| Compound | Symmetry | System | Functional | Remark | Result |
|---|---|---|---|---|---|
| clean anatase TiO2(101) surface | - | surface Ti atom (bonded to 5 O, and to N of the adsorbate; 0.7 Å below the adsorbate-free surface's top heavy atom) beside intact adsorbed N2H4, coverage 0.86 per nm² | r2SCAN on r2SCAN+rVV10 geometries | - | Bader charge of Ti (ground state) 2.29 e |
| amorphous InGaZnO_x (In/Ga/Zn molar ratio 2/1/3) | - | O atom (bonded to 2 In and 1 Zn at 1.92 to 2.04 Å), defect-free, quenched sample 7 | HSE06 on r2SCAN geometries | such values missed their lab check; a learned potential made the glass | quadrupole coupling C_Q of ¹⁷O 5.52 MHz |
| clean GaN(10-10) surface | - | surface Ga atom (bonded to H and 3 N; 0.2 Å above the adsorbate-free surface's top heavy atom) beside the adsorbed product of the step H2 → H* + H* (H2 dissociates at a bond to H), coverage 1.01 per nm² | r2SCAN ΔSCF on r2SCAN+rVV10 geometries | its lab check passed, but had no case like this; its calibration, in a metal, may not carry over; the product may have lower forms | core-level Ga 2p3/2 binding energy (from the vacuum level of the adsorbate-free surface, calibrated to one measured line) 1121.84 eV |
| monoclinic HfO2 | - | lithium interstitial adjacent to calcium substituting for hafnium, charge 0, spin 1/2, about C1 symmetry | DFT-HSE06 | this charge is never the stable one | net spin on all the Ca atoms 0.01 electrons; net spin on all the Hf atoms -0.03 electrons; net spin on all the Li atoms 0.00 electrons; net spin on all the O atoms 1.03 electrons |
| HfO2/SiO2/strained-Si0.75Ge0.25(001) stack (Si in-plane lattice parameter) | - | Si dangling bond (backed by one Ge, one O and one Si) with added S (charge -1; 0.2 Å into the Si0.75Ge0.25 from the Si0.75Ge0.25/SiO2 interface at the channel's upper face; nearest its centre are S at 1.0 Å, Si at 1.0 Å and O at 2.4 Å) in a stack | PBEsol on HSE06 geometries | atoms' shifts narrowly missed their lab check; one small model of the interface; the alloy is an ordered stand-in | initial-state O 1s binding-energy shift caused by the defect (one atom 3.5 Å from the defect's centre) -0.27 eV; initial-state Si 2p binding-energy shift caused by the defect (one atom 3.6 Å from the defect's centre) -0.22 eV; initial-state Si 2p binding-energy shift caused by the defect (one atom 3.7 Å from the defect's centre) -0.24 eV; initial-state O 1s binding-energy shift caused by the defect (one atom 3.8 Å from the defect's centre, the lower in value of 2 sorts there) -0.42 eV; initial-state O 1s binding-energy shift caused by the defect (one atom 3.8 Å from the defect's centre, the higher in value of 2 sorts there) -0.36 eV; initial-state Si 2p binding-energy shift caused by the defect (mean over 2 atoms 3.8 Å from the defect's centre, the lower in value of 2 sorts there) -0.24 eV |
| InGaZnO4 | P2/m, No. 10 | zinc-on-gallium antisite adjacent to a gallium-on-zinc antisite, with its cations ordered, net spin 1 μB at charge +1 and 0 μB at charge 0, in a metastable form at charge 0 | HISS | such values missed their lab check | emission width at 0 K (electron capture at charge +1) 0.53 eV |
| Nb at the (11-23)[1-100] symmetric tilt grain boundary in hcp Ru | - | one solute atom per 0.83 nm² | DFT-r2SCAN | only its sign was checked against measurements; the host has moments that may be an artifact | Rice-Wang change in the work of separation per solute atom (negative if embrittling) (solute at its most stable site on either fracture surface) 0.24 eV; change in the work of separation per area (solute at its most stable site on either fracture surface) 0.05 J/m² |
| amorphous In-Zn oxide (In:Zn = 1:2) | - | Zn atom (bonded to 4 O; 2.37 Å from the defect) at interstitial H (charge +1; as a hydroxyl; nearest metals Zn at 2.4 Å, Zn at 2.4 Å, Zn at 2.5 Å, Zn at 2.6 Å and In at 2.8 Å) | DFT-r2SCAN | not checked against measurements; a learned potential made the glass; without the cell's charged background, about 0.2 eV higher per unit of positive charge; with the core hole its sign may differ | initial-state Zn 1s binding-energy shift (relative to its element's mean in the defect-free film) 0.13 eV; initial-state Zn 1s binding-energy shift (relative to the same atom without the defect) 0.34 eV |
| reaction Ru(acac)2(CO)2* + H* → Ru(acac)(CO)2* + Hacac* on Al-terminated RuAl(100) | - | Hacac: acetylacetone (enol), acac: acetylacetonate | r2SCAN+rVV10//rev-vdW-DF2 | this method puts whole depositions too far uphill | reaction energy (each species adsorbed separately) -1.62 eV |
| cation-codoped polar orthorhombic Hf0.5Zr0.5O2 containing Al (6.25% of cation sites) and P (6.25% of cation sites) | - | stress-free, one quasi-random Hf14Zr14Al2P2O64 cell | DFT-r2SCAN | not checked against measurements | lattice constant a 5.282 Å; lattice constant b 5.022 Å; lattice constant c 5.089 Å |
| polar orthorhombic (Pca21) ZrO2 with Mg on 6.25% of the cation sites and Ta on 12.5% of the cation sites | - | stress-free, one quasi-random Zr26Ta4Mg2O64 cell, uniform polarization reversal with the polar and spacer layers swapping roles | DFT-r2SCAN | not checked against measurements; another path to the same state is lower | switching barrier 42.5 meV per formula unit |
| fluorine-covered α-cristobalite SiO2(101) at 4.9 F atoms/nm² | - | etch step (*O)2SiF2 + CF3(g) → (*O)SiF2• + *OCF3 (CF3• breaking the Si-O back bond, from the O side; once the site has reacted with 1 HF), 1.63 nm² cell | rev-vdW-DF2//r2SCAN+rVV10 | not checked against measurements; other bonds change too | reaction energy (from the separated reactants to the product) -0.02 eV |
| one HF molecule on free-standing graphene with a trivacancy | - | in its physisorption well | rev-vdW-DF2 on r2SCAN+rVV10 geometries | the molecule can also react with the sheet | net spin moment 1 μB |
| HCHO* dissociation to CH2* + O* on O/Mo(110) with an initial coverage of 10.7 O atoms/nm² | - | 1.12 nm² cell | harmonic transition-state theory on optB88-vdW//rev-vdW-DF2 | the same calculation in rev-vdW-DF2 missed its lab check on clean surfaces' barriers; the layer has a lower arrangement that the search missed; any barrier to entering the layer is left out | log10 of the reaction probability per collision from the gas (300 °C, if the layer doesn't block it) 0.0 |
| rutile SnO2 | - | hydrogen interstitial adjacent to gallium substituting for tin, charge 0, Cs symmetry, local vibrational mode: the 3rd highest of 4, a bend or wag of H across its bond to O | RPBE at r2SCAN's lattice | - | harmonic wavenumber 912 cm-1 |
| gas-phase ion-pair formation e⁻ + Ni(OH)(dmap) → Ni(dmap)⁺ + OH⁻ + e⁻ | - | dmap: 1-dimethylamino-2-propoxo | B2GP-PLYP-D3(BJ)//ωB97X-D3(BJ) | not checked against measurements | thermochemical threshold energy at 0 K 8.88 eV |